r2SCAN+rVV10 gives the etch step *MoOF + *F → MoOF2(g) (the Mo is an adatom, and takes F from the terrace) on Mo(110) with 0.9 F/nm² on the terrace (1.12 nm² surface cell) (remark: not checked against measurements) a forward activation energy of 0.89 eV and a reverse barrier from the adsorbed products of 0.36 eV.
rev-vdW-DF2//r2SCAN+rVV10 predicts that the reaction Si-H* + TiBr4 → Si-Br* + TiHBr3 on Si(100)-(2×1):H with one H per dimer atom (1.18 nm² supercell) (remark: r2SCAN+rVV10 missed its lab check on barriers) has an energy barrier with respect to the adsorbed state of 1.03 eV and an apparent barrier (transition state vs. separated reactants) of 0.65 eV.